Relaxed structures from a DFT study of a Ge vacancy near the interface of GeO2 on Ge(001)

They can include metastable forms and reference structures, such as a clean host or a free molecule. Learned potentials proposed many of the starting structures, and made any amorphous part.

A periodic cell (Ge123H6O63, charge -4), relaxed in r2SCAN:
192
Lattice="11.3532 0 0 0 11.3532 0 0.4811 -0.3806 28.5721" pbc="T T T"
O 4.923 4.809 0.114
O 7.264 3.472 0.434
O 5.812 0.739 0.459
O 8.749 8.462 0.746
O 3.075 2.846 0.858
H 11.32 5.318 0.948
Ge 3.981 9.332 1.038
Ge 7.213 1.659 1.123
Ge 7.426 7.401 1.316
Ge 2.062 7.547 1.266
Ge 1.969 1.59 1.436
Ge 9.877 9.701 1.372
Ge 4.239 4.024 1.531
Ge 10.311 4.318 1.49
Ge 8.539 0.021 2.591
Ge 3.111 11.115 2.631
Ge 8.644 5.638 2.672
Ge 2.93 5.686 2.685
Ge 0.208 8.45 2.654
Ge 5.708 8.513 2.692
Ge 0.222 2.721 2.786
Ge 5.834 2.742 2.853
Ge 10.065 1.287 4.086
Ge 4.454 6.983 4.132
Ge 10.111 7.039 4.093
Ge 1.56 9.914 4.112
Ge 7.22 9.903 4.088
Ge 4.422 1.244 4.157
Ge 1.586 4.227 4.162
Ge 7.26 4.223 4.154
Ge 3.023 2.752 5.527
Ge 8.713 2.777 5.515
Ge 3.019 8.457 5.491
Ge 8.678 8.479 5.487
Ge 0.136 -0.071 5.555
Ge 0.15 5.62 5.564
Ge 5.849 5.597 5.592
Ge 5.862 11.264 5.6
Ge 1.577 1.36 6.949
Ge 1.619 7.043 6.939
Ge 7.287 7.055 6.946
Ge 7.299 1.359 6.961
Ge 4.445 4.151 6.986
Ge 10.113 4.179 6.975
Ge 4.429 9.836 6.976
Ge 10.09 9.856 6.975
Ge 3.01 -0.065 8.355
Ge 8.696 -0.061 8.401
Ge 5.882 2.749 8.395
Ge 0.196 2.776 8.396
Ge 3.025 5.611 8.374
Ge 8.699 5.625 8.36
Ge 0.199 8.441 8.369
Ge 5.874 8.441 8.396
Ge 4.44 1.331 9.789
Ge 10.145 1.344 9.815
Ge 1.622 4.195 9.816
Ge 7.301 4.203 9.784
Ge 4.468 7.011 9.815
Ge 10.143 7.014 9.789
Ge 1.623 9.861 9.792
Ge 7.28 9.868 9.83
Ge 0.225 -0.08 11.227
Ge 5.812 -0.094 11.234
Ge 3.062 2.769 11.222
Ge 8.742 2.812 11.195
Ge 0.203 5.61 11.23
Ge 5.887 5.578 11.233
Ge 8.744 8.441 11.213
Ge 3.068 8.467 11.218
Ge 7.256 1.404 12.528
Ge 1.681 1.314 12.64
Ge 1.652 7.037 12.612
Ge 7.318 7.014 12.616
Ge 4.473 4.172 12.688
Ge 10.162 4.186 12.679
Ge 10.179 9.846 12.655
Ge 4.438 9.857 12.738
Ge 8.665 -0.009 13.885
Ge 0.277 2.725 14.035
Ge 5.911 2.727 14.096
Ge 8.727 5.63 14.074
Ge 3.082 5.661 14.059
Ge 5.877 8.359 14.067
Ge 0.333 8.467 14.096
Ge 2.969 -0.113 14.204
Ge 10.153 1.261 15.349
Ge 7.334 9.884 15.308
Ge 1.69 4.177 15.444
Ge 7.325 4.189 15.511
Ge 10.231 7.014 15.451
Ge 4.555 1.238 15.555
Ge 4.309 7.17 15.594
Ge 1.753 9.689 15.789
Ge 9.235 8.974 16.523
Ge 9.038 2.925 16.75
Ge 11.032 10.757 16.667
Ge 3.405 3.026 16.818
Ge 11.402 5.347 16.817
Ge 5.662 5.504 16.759
Ge 5.871 10.984 16.904
O 10.184 4.142 17.319
O 4.541 4.265 17.433
Ge 2.595 7.852 17.527
H 6.722 0.46 17.876
H 0.618 5.826 18.142
O 6.473 6.307 18.148
O 8.497 8.69 18.127
O 10.853 0.166 18.301
O 8.546 2.196 18.312
O 2.686 2.323 18.297
Ge 4.436 9.452 18.274
O 3.851 10.881 19.222
O 2.231 7.288 19.37
O 6.696 3.804 19.545
O 5.488 8.662 19.538
O 10.697 7.496 19.627
Ge 6.345 7.156 19.673
Ge 9.186 8.386 19.697
Ge 8.257 3.022 19.805
O 1.038 9.765 19.802
Ge 11.006 10.821 19.883
Ge 2.62 2.823 19.96
O 1.026 3.475 20.214
O 3.76 4.12 20.241
Ge 0.943 8.052 20.199
O 9.564 4.076 20.285
O 7.908 7.469 20.445
O 9.582 9.937 20.441
Ge 5.433 4.35 20.646
Ge 3.98 0.049 20.852
O 5.612 6.067 20.87
O 11.361 0.786 20.951
O 2.968 1.478 21.041
O 8.033 1.891 21.13
Ge 11.031 3.911 21.228
O 5.624 0.519 21.274
O 11.313 5.508 21.808
O 1.041 8.014 21.949
O 3.555 10.085 21.931
Ge 6.525 1.816 22.009
O 5.698 3.37 22.096
Ge 11.232 1.155 22.648
O 10.804 2.858 22.606
Ge 11.672 6.773 22.933
O 5.762 8.353 22.997
O 10.05 0.096 23.323
Ge 4.38 9.407 23.306
O 10.181 7.509 23.529
O 1.361 1.013 23.573
O 6.886 1.486 23.67
H 3.735 3.361 23.745
O 2.798 3.535 23.901
O 7.568 6.237 23.852
O 4.535 6.044 24.021
O 1.52 6.238 24.092
Ge 6.015 7.013 24.121
O 3.196 8.536 24.244
O 4.984 10.759 24.242
O 7.91 10.327 24.544
Ge 6.545 0.067 24.62
Ge 9.122 6.644 24.627
Ge 1.921 2.251 24.691
Ge 3.071 6.831 24.67
O 10.162 5.234 24.8
Ge 9.479 -0.279 24.944
O 0.46 2.907 25.378
O 10.408 9.78 25.629
H 9.369 0.947 25.823
O 5.957 7.619 25.77
O 2.963 1.476 25.857
Ge 10.974 4.29 26.036
O 8.768 7.493 26.107
O 6.472 0.677 26.249
O 1.678 10.308 26.31
O 3.037 6.571 26.389
O 9.58 3.544 26.786
O 0.507 7.768 26.779
Ge 7.245 7.857 26.934
Ge 11.589 9.486 26.873
Ge 2.721 0.167 27
O 0.706 5.093 27.137
O 4.246 10.716 27.313
O 7.05 9.524 27.448
Ge 1.635 6.592 27.487
Ge 5.98 10.931 27.524
O 7.163 6.739 28.269
O 1.848 0.701 28.408
Ge 9.408 2.895 28.411
O 11.12 9.979 28.47
O 9.185 1.13 28.554
H 6.307 4.073 28.551

A periodic cell (Ge123H6O63), relaxed in r2SCAN:
192
Lattice="11.3532 0 0 0 11.3532 0 0.4811 -0.3806 28.5721" pbc="T T T"
O 3.536 2.78 0.584
H 10.731 5.242 0.57
O 5.763 0.393 0.706
O 8.763 8.42 0.727
Ge 5.021 3.665 1.107
Ge 1.989 7.446 1.21
Ge 2.193 1.78 1.268
Ge 7.419 7.379 1.28
Ge 9.964 9.586 1.318
Ge 7.258 1.095 1.416
Ge 9.925 4.268 1.42
Ge 3.829 9.195 1.4
O 4.393 5.272 1.47
Ge 0.236 2.813 2.557
Ge 3.09 5.762 2.61
Ge 3.074 11.227 2.615
Ge 0.263 8.411 2.667
Ge 5.75 8.436 2.742
Ge 8.755 11.132 2.742
Ge 8.607 5.716 2.781
Ge 6.072 2.591 2.945
Ge 10.186 1.343 4.036
Ge 1.655 4.218 4.006
Ge 10.152 7.052 4.136
Ge 1.579 9.929 4.117
Ge 4.49 1.2 4.174
Ge 7.303 4.243 4.234
Ge 4.467 7 4.231
Ge 7.23 9.836 4.165
Ge 3.032 2.733 5.472
Ge 8.789 2.778 5.528
Ge 0.249 5.609 5.515
Ge 0.16 -0.061 5.561
Ge 8.702 8.44 5.557
Ge 3.028 8.488 5.552
Ge 5.833 5.571 5.655
Ge 5.904 11.244 5.657
Ge 1.613 1.352 6.95
Ge 7.344 1.364 6.985
Ge 4.411 4.124 7.006
Ge 10.199 4.178 6.971
Ge 1.62 7.037 6.975
Ge 7.303 7.015 6.994
Ge 4.458 9.837 7.034
Ge 10.095 9.869 6.998
Ge 3.023 -0.067 8.388
Ge 8.709 -0.065 8.446
Ge 5.882 2.74 8.409
Ge 0.227 2.754 8.415
Ge 3.015 5.589 8.417
Ge 8.734 5.591 8.374
Ge 0.178 8.432 8.399
Ge 5.884 8.412 8.437
Ge 4.438 1.329 9.827
Ge 7.308 4.19 9.803
Ge 10.113 7.003 9.835
Ge 1.62 9.847 9.807
Ge 10.16 1.34 9.852
Ge 1.614 4.167 9.87
Ge 4.465 6.991 9.851
Ge 7.278 9.856 9.866
Ge 8.733 2.799 11.226
Ge 3.043 8.443 11.244
Ge 0.224 -0.112 11.254
Ge 5.808 -0.099 11.265
Ge 3.054 2.745 11.288
Ge 5.877 5.557 11.265
Ge 11.526 5.588 11.267
Ge 8.7 8.419 11.277
Ge 7.237 1.404 12.562
Ge 1.618 7.018 12.642
Ge 1.652 1.275 12.701
Ge 4.459 4.167 12.734
Ge 10.131 4.176 12.728
Ge 7.259 6.989 12.698
Ge 10.16 9.828 12.679
Ge 4.409 9.845 12.752
Ge 8.647 -0.025 13.89
Ge 0.238 2.695 14.082
Ge 5.889 2.729 14.138
Ge 2.994 5.606 14.097
Ge 8.699 5.618 14.143
Ge 0.26 8.402 14.132
Ge 5.805 8.377 14.14
Ge 3.014 -0.105 14.262
Ge 7.333 9.868 15.32
Ge 10.078 1.26 15.379
Ge 1.652 4.114 15.511
Ge 4.554 1.266 15.642
Ge 7.288 4.181 15.564
Ge 4.295 7.035 15.63
Ge 10.198 6.974 15.558
Ge 1.581 9.798 15.743
Ge 9.185 8.951 16.584
Ge 10.901 10.784 16.744
Ge 8.965 2.896 16.806
Ge 3.373 3.016 16.934
Ge 11.371 5.275 16.894
Ge 5.657 5.459 16.887
Ge 6.042 11.126 16.921
O 10.14 4.086 17.348
Ge 2.983 8.426 17.308
O 4.51 4.255 17.539
H 6.941 0.634 17.805
H 0.611 5.678 18.225
O 6.422 6.409 18.19
O 8.413 8.831 18.192
O 10.771 0.193 18.364
O 8.437 2.176 18.351
O 2.663 2.349 18.42
Ge 4.744 9.714 18.448
O 2.124 7.479 18.619
O 10.713 7.544 19.328
O 3.982 11.026 19.367
O 6.699 3.878 19.618
Ge 9.212 8.404 19.686
O 5.55 8.713 19.686
O 1.108 9.811 19.674
Ge 6.393 7.179 19.763
Ge 0.979 8.071 19.821
Ge 8.223 3.021 19.857
Ge 11.053 10.829 19.925
Ge 2.639 2.896 20.078
O 9.609 4.008 20.191
O 1.082 3.617 20.338
O 3.794 4.185 20.326
O 7.997 7.43 20.459
O 9.709 9.861 20.535
Ge 5.46 4.401 20.761
Ge 4.017 0.164 21.027
O 11.452 0.763 21.002
O 5.634 6.128 20.956
O 2.978 1.567 21.178
O 8.036 1.939 21.223
Ge 10.987 3.914 21.259
O 5.653 0.592 21.477
O 1.244 7.731 21.515
O 10.989 5.518 21.875
O 3.561 10.174 22.043
Ge 6.569 1.899 22.175
O 5.747 3.454 22.216
O 10.759 2.852 22.623
Ge 11.179 1.154 22.684
Ge 0.39 6.797 22.746
O 5.8 8.453 23.026
O 9.949 0.113 23.295
Ge 4.421 9.485 23.398
O 10.354 7.595 23.511
O 1.242 1.022 23.699
O 6.922 1.574 23.839
O 7.666 6.371 23.766
O 1.607 6.304 23.889
H 3.521 3.457 23.961
O 4.601 6.088 23.97
O 2.573 3.615 24.062
Ge 6.084 7.066 24.085
O 3.235 8.576 24.296
O 4.992 10.817 24.385
Ge 9.225 6.727 24.563
Ge 3.115 6.848 24.59
O 7.891 10.375 24.666
Ge 6.55 0.141 24.761
Ge 1.743 2.28 24.819
O 10.152 5.26 24.847
Ge 9.481 -0.237 24.955
O 11.608 2.832 25.573
O 10.483 9.839 25.576
H 9.429 0.988 25.843
O 2.921 1.484 25.849
O 6 7.584 25.766
Ge 10.784 4.276 26.145
O 8.835 7.559 26.061
O 2.986 6.516 26.306
O 6.483 0.709 26.42
O 1.758 10.228 26.388
O 11.796 7.772 26.838
O 9.302 3.676 26.894
Ge 7.308 7.844 26.893
Ge 11.595 9.504 26.857
Ge 2.768 0.16 26.974
O 0.642 5.074 27.148
Ge 1.594 6.561 27.391
O 4.265 10.729 27.418
O 7.063 9.481 27.485
Ge 6.003 10.883 27.614
O 7.189 6.715 28.237
O 1.925 0.776 28.377
Ge 8.629 3.145 28.445
O 11.043 10.032 28.436
O 6.88 3.588 28.539
O 8.59 1.371 28.568
H 4.848 8.868 28.557

A periodic cell (Ge123H6O63, charge +4), relaxed in r2SCAN:
192
Lattice="11.3532 0 0 0 11.3532 0 0.4811 -0.3806 28.5721" pbc="T T T"
Ge 8.789 4.055 0.063
O 7.662 2.716 0.157
O 5.832 0.674 0.548
O 8.839 8.16 0.746
O 3.017 2.739 0.95
Ge 7.327 7.268 0.9
H 0.146 5.254 1.127
Ge 1.994 7.434 1.105
O 7.991 5.538 1.161
Ge 9.904 9.527 1.15
Ge 7.272 1.388 1.297
Ge 3.925 9.032 1.32
Ge 1.968 1.337 1.418
Ge 4.52 3.411 1.454
O 4.277 5.124 1.512
Ge 10.599 4.112 1.587
Ge 0.258 8.417 2.545
Ge 8.724 11.171 2.524
Ge 2.953 5.75 2.618
Ge 3.156 10.974 2.647
Ge 5.818 8.215 2.657
Ge 0.359 2.456 2.847
Ge 8.91 5.289 2.861
Ge 6.076 2.472 3.062
Ge 10.172 7.042 4.03
Ge 7.228 9.796 3.975
Ge 10.083 1.173 4.115
Ge 1.69 4.115 4.074
Ge 1.569 9.803 4.117
Ge 4.417 1.092 4.207
Ge 4.445 6.898 4.197
Ge 7.302 4.145 4.29
Ge 8.695 8.421 5.445
Ge 3.054 2.673 5.542
Ge 0.21 5.537 5.472
Ge 3.015 8.38 5.544
Ge 8.737 2.637 5.597
Ge 5.908 11.117 5.595
Ge 0.156 11.17 5.573
Ge 5.833 5.528 5.654
Ge 1.586 1.281 6.942
Ge 10.174 4.112 6.944
Ge 7.312 6.998 6.933
Ge 7.307 1.22 7.001
Ge 4.46 4.048 7.021
Ge 1.612 6.927 6.952
Ge 4.44 9.754 6.996
Ge 10.094 9.758 6.978
Ge 8.723 5.546 8.339
Ge 5.893 2.647 8.428
Ge 0.211 2.697 8.404
Ge 3.023 5.506 8.407
Ge 0.183 8.337 8.385
Ge 5.884 8.357 8.414
Ge 3.02 11.22 8.367
Ge 8.717 11.18 8.444
Ge 4.423 1.26 9.814
Ge 10.149 1.274 9.822
Ge 1.612 4.099 9.847
Ge 7.313 4.134 9.772
Ge 4.463 6.934 9.816
Ge 10.112 6.935 9.81
Ge 1.614 9.783 9.771
Ge 7.271 9.783 9.853
Ge 8.736 2.746 11.219
Ge 5.883 5.508 11.25
Ge 3.046 8.392 11.232
Ge 0.224 11.187 11.241
Ge 3.044 2.682 11.287
Ge 11.536 5.533 11.259
Ge 8.704 8.352 11.27
Ge 5.812 11.2 11.263
Ge 7.238 1.355 12.542
Ge 1.619 6.977 12.616
Ge 10.167 9.767 12.647
Ge 1.652 1.214 12.683
Ge 4.46 4.119 12.696
Ge 10.136 4.128 12.699
Ge 7.26 6.946 12.676
Ge 4.407 9.802 12.726
Ge 8.653 -0.08 13.889
Ge 0.248 2.664 14.09
Ge 5.889 2.692 14.139
Ge 3.01 5.57 14.094
Ge 8.713 5.58 14.146
Ge 5.813 8.336 14.142
Ge 0.267 8.361 14.132
Ge 3.018 -0.145 14.268
Ge 10.086 1.225 15.343
Ge 7.32 9.837 15.315
Ge 1.651 4.103 15.489
Ge 7.28 4.165 15.53
Ge 10.194 6.954 15.55
Ge 4.562 1.23 15.623
Ge 4.291 7.024 15.602
Ge 1.582 9.77 15.715
Ge 9.178 8.935 16.605
Ge 8.953 2.858 16.789
Ge 10.902 10.776 16.76
Ge 3.373 3.001 16.934
Ge 11.376 5.257 16.921
Ge 5.674 5.462 16.916
Ge 6.05 11.11 16.931
O 10.148 4.043 17.257
Ge 2.991 8.415 17.308
O 4.522 4.241 17.489
H 6.966 0.634 17.781
O 6.375 6.464 18.193
O 8.412 8.818 18.198
O 8.412 2.175 18.321
H 0.584 5.606 18.276
O 10.793 0.203 18.354
O 2.651 2.367 18.405
O 2.096 7.44 18.54
Ge 4.736 9.729 18.465
O 10.71 7.532 19.296
O 3.957 11.073 19.307
O 6.717 3.935 19.574
O 1.12 9.786 19.582
Ge 9.228 8.405 19.698
O 5.539 8.741 19.699
Ge 8.23 3.061 19.82
Ge 6.391 7.213 19.792
Ge 0.984 8.051 19.774
Ge 11.094 10.823 19.916
Ge 2.646 2.966 20.057
O 9.64 4.028 20.093
O 3.819 4.245 20.246
O 1.098 3.707 20.282
O 8.001 7.451 20.47
O 9.745 9.864 20.523
Ge 5.474 4.424 20.737
Ge 4 0.232 20.968
O 11.535 0.742 20.99
O 5.658 6.147 20.979
O 2.99 1.649 21.159
O 8.056 1.966 21.166
Ge 10.992 3.963 21.2
O 5.657 0.605 21.391
O 1.307 7.706 21.449
O 10.951 5.559 21.834
O 3.491 10.264 21.977
Ge 6.58 1.902 22.099
O 5.747 3.448 22.167
Ge 11.158 1.184 22.639
O 10.783 2.887 22.551
Ge 0.403 6.824 22.684
O 5.737 8.502 22.79
O 9.853 0.2 23.198
Ge 4.385 9.527 23.276
O 10.37 7.699 23.373
O 6.966 1.55 23.747
O 7.666 6.457 23.659
O 1.143 1.027 23.759
O 4.612 6.128 23.872
O 1.59 6.322 23.863
Ge 6.067 7.15 23.875
H 3.467 3.397 24.014
O 2.536 3.611 24.157
O 3.203 8.609 24.165
O 4.986 10.808 24.321
Ge 9.224 6.866 24.425
Ge 3.128 6.889 24.486
Ge 6.55 0.132 24.654
O 7.89 10.35 24.656
O 10.189 5.424 24.756
Ge 9.487 -0.236 24.854
Ge 1.635 2.298 24.862
O 10.63 9.888 25.333
O 11.491 2.93 25.549
O 5.958 7.857 25.497
H 9.443 0.929 25.825
O 8.823 7.754 25.899
O 2.719 1.492 25.992
Ge 10.853 4.481 26.051
O 3.04 6.607 26.224
O 6.447 0.77 26.291
O 1.831 10.034 26.465
Ge 7.25 8.039 26.629
Ge 11.557 9.441 26.712
O 11.731 7.709 26.789
Ge 2.661 0.097 27.018
O 9.371 4.172 26.99
O 0.745 5.086 27.14
Ge 1.649 6.599 27.287
Ge 5.974 -0.349 27.522
O 6.998 9.564 27.483
O 4.229 10.883 27.553
O 7.073 6.813 27.892
O 10.787 9.967 28.212
O 1.734 0.542 28.456
H 4.86 8.896 28.473

A periodic cell (Ge123H6O63), relaxed in r2SCAN:
192
Lattice="11.3532 0 0 0 11.3532 0 0.4811 -0.3806 28.5721" pbc="T T T"
Ge 6.9 5.877 0.425
O 5.361 4.965 0.469
O 5.766 0.65 0.621
O 3.241 2.929 0.807
H 11.173 5.465 1.065
O 8.604 8.106 1.214
Ge 7.206 1.43 1.335
Ge 2.021 7.427 1.275
Ge 9.726 9.407 1.279
Ge 2.035 1.744 1.384
Ge 3.882 9.123 1.406
Ge 4.369 4.066 1.628
Ge 10.189 4.405 1.556
Ge 8.414 5.8 2.577
Ge 0.21 8.463 2.613
Ge 8.656 11.225 2.577
Ge 3.071 11.184 2.66
Ge 0.192 2.786 2.765
Ge 2.941 5.66 2.761
Ge 5.739 8.381 2.812
Ge 5.912 2.758 2.929
Ge 10.047 7.068 4.011
Ge 10.07 1.288 4.061
Ge 1.536 9.9 4.122
Ge 7.219 9.888 4.068
Ge 4.453 1.233 4.165
Ge 1.544 4.223 4.192
Ge 7.286 4.275 4.207
Ge 4.409 6.948 4.252
Ge 3.003 2.74 5.538
Ge 8.705 2.759 5.533
Ge 11.409 5.618 5.542
Ge 8.652 8.47 5.496
Ge 2.946 8.465 5.573
Ge 5.824 11.221 5.628
Ge 0.107 11.275 5.562
Ge 5.812 5.554 5.675
Ge 1.554 1.339 6.953
Ge 7.279 1.325 6.976
Ge 4.395 4.115 7.038
Ge 10.089 4.156 6.998
Ge 1.526 7 6.972
Ge 7.258 7.045 6.967
Ge 4.398 9.814 7.023
Ge 10.056 9.843 6.988
Ge 2.962 -0.081 8.387
Ge 8.663 -0.087 8.435
Ge 0.165 2.745 8.416
Ge 5.837 2.708 8.426
Ge 2.955 5.571 8.414
Ge 8.653 5.596 8.378
Ge 5.839 8.412 8.434
Ge 11.475 8.417 8.408
Ge 4.387 1.304 9.828
Ge 10.108 1.321 9.845
Ge 7.253 4.177 9.805
Ge 4.412 6.983 9.836
Ge 10.058 6.983 9.835
Ge 1.571 9.829 9.803
Ge 1.565 4.145 9.867
Ge 7.234 9.844 9.866
Ge 11.531 -0.125 11.247
Ge 8.687 2.787 11.221
Ge 3 8.433 11.238
Ge 5.764 -0.115 11.265
Ge 3.004 2.724 11.285
Ge 5.818 5.543 11.257
Ge 11.477 5.569 11.259
Ge 8.652 8.403 11.276
Ge 7.19 1.393 12.557
Ge 1.573 7.003 12.621
Ge 1.611 1.252 12.695
Ge 4.412 4.151 12.723
Ge 10.089 4.156 12.72
Ge 7.21 6.971 12.69
Ge 4.367 9.831 12.75
Ge 10.12 9.812 12.667
Ge 8.612 -0.036 13.874
Ge 5.841 2.717 14.134
Ge 11.554 2.679 14.068
Ge 2.95 5.597 14.074
Ge 8.655 5.599 14.13
Ge 5.763 8.361 14.133
Ge 11.577 8.387 14.113
Ge 2.977 -0.121 14.262
Ge 7.302 9.853 15.299
Ge 10.05 1.241 15.363
Ge 1.618 4.105 15.482
Ge 10.163 6.958 15.532
Ge 4.509 1.259 15.645
Ge 7.252 4.162 15.553
Ge 4.251 7.013 15.614
Ge 1.551 9.767 15.732
Ge 9.153 8.931 16.561
Ge 10.873 10.755 16.718
Ge 8.944 2.884 16.78
Ge 3.323 3.024 16.927
Ge 11.344 5.269 16.866
Ge 5.623 5.447 16.867
Ge 6.021 11.121 16.892
O 10.101 4.093 17.317
Ge 2.953 8.398 17.307
O 4.477 4.249 17.53
H 6.919 0.623 17.785
O 6.38 6.443 18.139
H 0.588 5.674 18.194
O 8.407 8.799 18.176
O 10.769 0.142 18.343
O 8.458 2.162 18.33
O 2.522 2.433 18.394
Ge 4.73 9.705 18.406
O 2.11 7.458 18.634
O 10.702 7.503 19.35
O 3.982 11.044 19.29
O 6.759 3.923 19.568
Ge 6.368 7.187 19.726
Ge 9.199 8.372 19.673
O 5.551 8.733 19.656
O 1.095 9.774 19.726
Ge 8.259 3.026 19.829
Ge 0.967 8.032 19.847
Ge 11.035 10.798 19.914
Ge 2.608 2.892 20.079
O 9.652 4.007 20.178
O 3.864 4.074 20.314
O 7.973 7.403 20.433
O 1.136 3.724 20.479
O 9.686 9.833 20.52
Ge 5.512 4.398 20.727
O 5.584 6.133 20.893
Ge 3.991 0.179 20.954
O 11.396 0.77 20.953
O 2.821 1.466 21.066
O 8.05 1.911 21.157
Ge 10.973 3.908 21.316
O 5.6 0.711 21.372
O 1.241 7.643 21.53
O 3.599 10.156 21.947
Ge 6.593 1.923 22.13
O 10.919 5.463 22.057
O 5.918 3.543 22.203
O 10.692 2.789 22.622
Ge 11.172 1.113 22.653
Ge 0.435 6.744 22.818
O 5.824 8.422 22.89
O 9.967 0.038 23.253
Ge 4.47 9.478 23.296
O 3.386 2.792 23.526
O 1.235 0.95 23.671
O 10.468 7.56 23.677
O 7.006 1.526 23.759
H 3.902 3.51 23.914
O 1.731 6.238 23.887
O 7.755 6.416 23.87
O 4.697 6.116 24.034
Ge 6.164 7.136 24.059
O 3.261 8.604 24.202
O 5.033 10.814 24.275
Ge 2.106 2.19 24.547
Ge 3.199 6.901 24.6
Ge 6.581 0.125 24.701
Ge 9.298 6.738 24.728
O 7.912 10.338 24.677
Ge 9.522 -0.3 24.92
O 1.057 3.533 24.909
O 10.115 5.239 25.111
O 10.574 9.785 25.474
O 6.035 7.905 25.632
H 9.507 0.925 25.811
O 2.86 1.436 25.927
Ge 11.279 4.279 25.992
O 8.837 7.62 26.19
O 6.446 0.762 26.324
O 3.089 6.631 26.324
O 1.754 10.117 26.57
O 10.373 2.977 26.754
O 0.463 7.69 26.855
Ge 7.257 8 26.879
Ge 11.53 9.413 26.868
Ge 2.697 0.133 27.06
O 0.862 5.063 27.253
Ge 1.721 6.601 27.444
O 7.068 9.615 27.535
O 4.248 10.793 27.477
Ge 5.986 -0.345 27.587
O 8.347 4.596 27.816
Ge 9.442 3.258 28.225
O 6.786 6.923 28.163
O 10.73 9.877 28.349
O 1.835 0.757 28.453
O 8.511 1.782 28.514
H 4.802 8.941 28.549
